First-principles data

We ran LDA on Sn4S7Te (space group P3m1) and found that its density of states N(E) averaged over approximately E_F ± 0.4 eV is 0.157 states/eV per atom.
When CuSe2Zn (space group R3m, No. 160) is calculated with PBE, the density of states N(E) averaged over approximately E_F ± 0.4 eV is 0.521 states/eV per atom.
We ran GFN1-xTB (tight binding) on C2GeSi4Sn (space group Cm, No. 8) and found that its density of states N(E) averaged over approximately E_F ± 0.4 eV is 0.140 states/eV per atom and its mixing energy relative to Si4Ge3Sn and Si4C3Sn in the P3m1 structure is 209.1 meV/atom.
When Co3Fe4Ni (space group Im-3m, No. 229) is calculated with PBE, the density of states N(E) averaged over approximately E_F ± 0.4 eV is 0.917 states/eV per atom, the spin polarization near E_F is -65.72 % and the largest atomic spin magnetic moment is 2.800 μ_B.
We ran rVV10 on S substituting for Se (site 1 of 2) in alpha-AuSe (space group C2/m) (1 in 12) and found that its density of states N(E) averaged over approximately E_F ± 0.4 eV is 0.195 states/eV per atom.
When Ge2Pd3Pt3Si (space group P-6, No. 174) is calculated with PBE, the density of states N(E) averaged over approximately E_F ± 0.4 eV is 0.205 states/eV per atom.
We ran PBE+rVV10L on Sb incorporated on the Te sublattice (site 1 of 4) in ordered W0.5Mo0.5Te2 (space group P21/m, No. 11) (Sb doping level: 12.5%) and found that its density of states N(E) averaged over approximately E_F ± 0.4 eV is 0.338 states/eV per atom.
We ran r²SCAN on Zn incorporated on the Al sublattice in ordered Al0.5Ga0.5As (space group P4/mmm, No. 123) (1 out of 8) and found that its density of states N(E) averaged over approximately E_F ± 0.4 eV is 0.468 states/eV per atom.
We ran rev-vdW-DF2 on a neutral Si-on-Co antisite defect (site 2 of 2) in Co3NiSi8 (space group I4/mmm, No. 139) (periodic cell with 24 atoms) and found that its density of states N(E) averaged over approximately E_F ± 0.4 eV is 0.277 states/eV per atom.
When Sn incorporated on the Tl sublattice (site 5 of 5) in CdLi6Tl5 (space group P3m1, No. 156) (1 out of 15) is calculated with PBE, the density of states N(E) averaged over approximately E_F ± 0.4 eV is 0.333 states/eV per atom.
We ran LDA on CeIr2Si2 (space group Cmme, No. 67) and found that its density of states N(E) averaged over approximately E_F ± 0.4 eV is 1.152 states/eV per atom, its spin polarization near E_F is 10.54 % and its largest atomic spin magnetic moment is 0.152 μ_B.
When N incorporated on the O sublattice in rutile-type tungsten dioxide (N doping level: 25%) is calculated with r²SCAN, the density of states N(E) averaged over approximately E_F ± 0.4 eV is 0.427 states/eV per atom.